* EuClF in P4/nmm, at 300 K: DFT-r2SCAN median mean free path of heat-carrying phonons 11 nm, median speed of heat-carrying phonons 2.0 km/s, κ-weighted median phonon relaxation time 5.8 ps
* hexagonal Cs2KAs in P6_3/mmc, at 300 K: r2SCAN+rVV10 median mean free path of heat-carrying phonons 8.5 nm, median speed of heat-carrying phonons 1.3 km/s, κ-weighted median phonon relaxation time 5.8 ps